Simulation summary

Crystal, System, Functional, Remark, Result
dissociation of adsorbed ZnI2 into adsorbed ZnI and I on Mo(110), -, optB88-vdW//rev-vdW-DF2, "the same calculation in rev-vdW-DF2 missed its lab check; the barrier may be far too high, as the path may not begin at the reactant's lowest pose; the path may not begin at the reactant's pose; no saddle, as the path falls straight to the products", energy of the proposed path's top relative to the gas-phase reactant -2.97 eV
dissociation of adsorbed SiH2F2 into adsorbed SiHF2 and H on Rh(111), -, optB88-vdW//rev-vdW-DF2, the same calculation in rev-vdW-DF2 missed its lab check; it probably has a faster way to split; no saddle was found on the path; a reactant or product has no intact minimum, energy of the proposed path's top relative to the gas-phase reactant -0.25 eV
reaction I2* → 2 I* on Al-terminated Al3Ti(110), -, r2SCAN+rVV10//rev-vdW-DF2, "the same calculation in rev-vdW-DF2 missed its lab check; no saddle, as the path falls straight to the products; a reactant or product has no intact minimum", energy of the proposed path's top relative to the gas-phase reactant -2.84 eV
"H transfer to the surface, SiH3OC(CH3)(CHC(CH3)(O))* → SiH2OC(CH3)(CHC(CH3)(O))* + H*, on Ru(10-15)", -, optB88-vdW//rev-vdW-DF2, "the same calculation in rev-vdW-DF2 missed its lab check; it probably has a faster way to split; no saddle, as the path falls straight to the products; a reactant or product has no intact minimum", energy of the proposed path's top relative to the gas-phase reactant -1.63 eV
Al(CH3)Cl2(ads) → AlCl2(ads) + CH3(ads) on Co(0001), -, r2SCAN+rVV10//rev-vdW-DF2, "the same calculation in rev-vdW-DF2 missed its lab check; no saddle, as the path falls straight to the products; a reactant or product has no intact minimum", energy of the proposed path's top relative to the gas-phase reactant -1.56 eV
"Al(C2H5)3* dissociation to Al(C2H5)2* + C2H5* on Ni-precovered NiAl(110) (Al/Ni termination, 22.4 Ni adatoms nm⁻²)", slab cell with a surface area of 0.94 nm², optB88-vdW//rev-vdW-DF2, the same calculation in rev-vdW-DF2 missed its lab check on clean surfaces' barriers; the surface itself rearranges; the program warned about an electronic state; the layer rearranges into a lower form than its reference; no saddle was found on the path; a reactant or product has no intact minimum; further bonds break past the saddle, "energy of the proposed path's top relative to the gas-phase reactant -2.89 eV; energy of the proposed path's top less that on the clean surface, both relative to the gas -1.91 eV"
Al(CH3)2Br(ads) → Al(CH3)Br(ads) + CH3(ads) on W(110), -, RPBE//rev-vdW-DF2, "no saddle, as the path falls straight to the products; a reactant or product has no intact minimum", energy of the proposed path's top relative to the gas-phase reactant -1.28 eV